DFT results

HSE06 predicts that a Cu dopant on a Hf site (CuHf) in m-HfO2 (N↑ − N↓ equivalent to 2 μB at q = -1 and 1 μB at q = -2, higher-lying local minimum at q = -1) (remark: from an extrapolated curve; such values missed their lab check) has a ΔE_rel at q = -1, initial geometry q = -2 of 1.19 eV and a Huang-Rhys parameter for charge state -1, from the relaxed geometry of charge state -2 of 37.